Computed values

Ba-substituted perovskite SrHfO3 (4 Ba on Sr sites per 8 formula units), single quasirandom supercell optimized at zero stress, Pmm2, pseudocubic axes ordered a ≤ b ≤ c; DFT-PBEsol (remark: the same calculation in PBEsol on the r2SCAN+rVV10 structure missed its lab check); electronic dielectric constant along a: 4.57; high-frequency dielectric constant along b: 4.57; optical-frequency dielectric constant for E ∥ c: 4.64
Heusler Ni2ZrIn (Fm-3m, #225), r2SCAN lattice parameters and atomic positions; DFT-PBEsol; ρ₀λ product (constant mean free path approximation): 10.6 ×10⁻¹⁶ Ω m²
the gas-phase dissociation TaCl(NH2) → Ta(NH2) + Cl; r2SCAN-D4//ωB97X-D3(BJ) (remark: not checked against measurements; a ground state's spin is unsure); bond dissociation energy (BDE) at 0 K: 5.11 eV
nitrogen interstitial impurity at the (011) twin interface in MnP-type NiSi, Γ = 1/0.66 atoms/nm²; DFT-PBEsol (remark: not checked against measurements); E_seg,min (bulk interstitial reference in NiSi, negative = bound): -0.27 eV